Relaxed structures from a DFT study of these cases:
- the reaction Zr(Me2amd)* + F* + H(Me2amd)(g) → Zr(Me2amd)2* + HF(g) (Me2amd = N,N'-dimethylacetamidinate) at a top Zr atom (originally bonded to 6 F; already out on the surface, 6.4 Å from its lattice site) on fluorinated monoclinic ZrO2(-111), with 18.0 F per nm²
- the reaction Zr(Me2amd)2* + 2 F* → Zr vacancy + ZrF2(Me2amd)2(g) (Me2amd = N,N'-dimethylacetamidinate) at a top Zr atom (originally bonded to 6 F; already out on the surface, 6.4 Å from its lattice site) on fluorinated monoclinic ZrO2(-111), with 18.0 F per nm²
- the reaction Zr* + 4 F* → Zr vacancy + ZrF4(g) at a top Zr atom (originally bonded to 6 F; already out on the surface, 6.4 Å from its lattice site) on fluorinated monoclinic ZrO2(-111), with 18.0 F per nm²
- the reaction Zr* + 4 F* + 2 H(Me2amd)(g) → Zr vacancy + ZrF2(Me2amd)2(g) + 2 HF(g) (Me2amd = N,N'-dimethylacetamidinate) at a top Zr atom (originally bonded to 6 F; already out on the surface, 6.4 Å from its lattice site) on fluorinated monoclinic ZrO2(-111), with 18.0 F per nm²
- a top Zr atom (originally bonded to 6 F; already out on the surface, 6.4 Å from its lattice site) carrying 1 Me2amd (the surface has 1 F fewer; Me2amd = N,N'-dimethylacetamidinate) on fluorinated monoclinic ZrO2(-111), with 18.0 F per nm²
- a top Zr atom (originally bonded to 6 F; already out on the surface, 6.4 Å from its lattice site) carrying 2 Me2amd (the surface has 2 F fewer; Me2amd = N,N'-dimethylacetamidinate) on fluorinated monoclinic ZrO2(-111), with 18.0 F per nm²

They can include metastable forms and reference structures, such as a clean host or a free molecule. Learned potentials proposed many of the starting structures, and made any amorphous part.

A slab (C8F46H18N4O48Zr36), relaxed in r2SCAN+rVV10 with the first 48 atoms held:
160
Lattice="11.9703 0 0 -4.9808 11.1149 0 0 0 30" pbc="T T F"
F 9.416 1.998 6.005
F 3.769 5.708 6.004
F -1.879 9.416 6
F 6.556 1.361 6.582
F 0.907 5.067 6.582
F 7.224 8.771 6.582
F 2.499 2.951 6.812
F 8.819 6.657 6.812
F 3.168 10.36 6.813
F -0.054 2.424 6.918
F 6.268 6.127 6.92
F 0.618 9.832 6.919
F 1.662 0.015 7.116
F 7.983 3.722 7.116
F 2.332 7.427 7.116
F 10.669 0.321 7.457
F 5.018 4.027 7.457
F -0.633 7.733 7.457
Zr 9.733 2.516 7.792
Zr 4.082 6.221 7.793
Zr -1.568 9.925 7.79
O 4.276 0.652 7.855
O -1.375 4.358 7.854
O 4.945 8.062 7.856
Zr 6.382 0.217 8.083
Zr 0.73 3.923 8.081
Zr 7.05 7.628 8.082
Zr 3.832 2.529 8.253
Zr -1.818 6.235 8.253
Zr 4.502 9.94 8.254
F 8.421 0.907 8.529
F 2.77 4.612 8.528
F -2.88 8.319 8.529
Zr 0.496 0.382 8.725
Zr 6.815 4.087 8.724
Zr 1.165 7.793 8.724
F 1.828 2.098 8.913
F 8.149 5.802 8.914
F 2.499 9.507 8.915
O 5.924 2.207 8.965
O 0.273 5.912 8.964
O 6.593 9.617 8.966
O -0.662 2.122 9.224
O 5.658 5.827 9.225
O 0.008 9.533 9.225
O 8.57 3.279 9.473
O 2.92 6.984 9.473
O -2.73 10.69 9.473
O 3.831 2.961 10.215
O -1.798 6.65 10.209
O 4.535 10.41 10.185
O 6.652 0.238 10.513
O 7.331 7.649 10.521
O 1.02 3.939 10.564
O 0.221 0.298 10.827
O 6.549 4.015 10.835
O 0.903 7.704 10.849
Zr 5.525 2.049 11.147
Zr 6.223 9.418 11.112
Zr -0.089 5.732 11.177
O 4.901 7.874 11.249
O 4.248 0.459 11.296
Zr -0.251 2.358 11.304
O -1.386 4.153 11.332
Zr 6.028 6.074 11.321
Zr 0.38 9.782 11.334
Zr 8.623 3.573 11.547
Zr 2.955 7.23 11.527
Zr -2.688 10.99 11.53
O 4.061 5.438 11.572
O -1.573 9.153 11.573
Zr 8.429 0.175 11.722
O 9.759 1.74 11.66
Zr -2.834 7.558 11.771
Zr 2.805 3.835 11.861
O 2.452 9.342 12.043
O 1.766 1.893 12.103
O 8.08 5.626 12.056
O 7.31 1.974 12.314
O -3.97 9.378 12.333
O 1.669 5.673 12.416
O 4.53 2.906 12.735
O -1.144 6.639 12.715
O 5.111 10.257 12.656
F -0.18 2.721 13.384
O 6.005 6.423 13.385
O 0.454 10.088 13.426
O 3.297 7.498 13.634
O -2.284 11.071 13.643
O 8.788 3.738 13.663
O 8.131 0.094 13.931
O -3.258 7.436 13.921
O 2.429 3.699 14.008
O 0.169 0.138 14.099
Zr 2.196 9.273 14.129
Zr 7.712 5.472 14.152
Zr 1.459 1.721 14.337
F 0.826 7.575 14.378
Zr 7.771 2.177 14.503
F 6.286 8.813 14.471
Zr -3.555 9.503 14.478
O 6.504 3.84 14.579
F -0.022 5.242 14.624
Zr 5.272 10.858 14.571
F 5.714 1.361 14.707
Zr 2.015 5.689 14.74
Zr 4.545 3.405 14.838
Zr -1.288 6.951 14.789
F 9.85 1.678 14.953
O 4.11 5.355 15
Zr 4.882 7.184 15.041
O -1.564 8.972 15.013
Zr -0.69 10.794 15.14
F 3.366 1.7 15.315
F 4.007 9.305 15.314
F 9.296 5.591 15.553
F 6.667 6.279 15.786
F 1.226 9.913 15.801
F 0.629 2.302 15.946
F -3.028 10.95 15.92
F 2.835 7.246 15.986
F 7.957 8.648 16.349
F 7.752 2.003 16.419
F 1.814 4.856 16.434
F 6.009 10.448 16.439
F -0.565 6.956 16.591
F 4.844 3.228 16.728
F 5.252 7.92 16.965
F -0.632 11.028 17.033
H 6.941 5.034 18.005
Zr 6.761 9.002 18.058
H 3.342 10.645 18.141
H 9.667 1.664 18.346
H 0.659 1.873 18.344
H 1.962 0.705 18.376
H 5.381 5.765 18.355
H -1.99 6.152 18.355
H -1.407 8.563 18.428
C 6.403 5.666 18.716
H 3.386 8.962 18.678
C 1.054 1.014 18.89
N 6.986 6.984 18.858
C 3.702 9.973 18.93
N -4.859 11.018 18.919
C 10.798 0.052 19.128
C 8.283 7.181 19.105
N 5.147 9.994 19.068
C -2.661 6.107 19.219
N -3.397 8.481 19.165
C -2.025 8.942 19.248
H -2.01 10.028 19.202
C 10.101 1.358 19.305
H 8.862 5.119 19.271
H 10.786 2.136 19.633
H 6.364 5.15 19.68
H 1.327 1.325 19.904
H 3.206 10.256 19.863
H 9.279 1.264 20.013
H -2.043 6.277 20.103
H -1.566 8.639 20.194
